AlBP2 [R3m, No. 160] (under uniaxial strain of +0.8% in the [0001] direction) was studied in PBEsol on HSE06 bands+SOC, where its average electron mobility perpendicular to the stress at room temperature equals 351.0 cm² V⁻¹ s⁻¹.
germanium carbide (GeC) [R-3m, No. 166] (under uniaxial strain of +1.2% in the [0001] direction) was studied in PBEsol on HSE06 bands+SOC, where its average electron mobility perpendicular to the stress at room temperature equals 395.2 cm² V⁻¹ s⁻¹.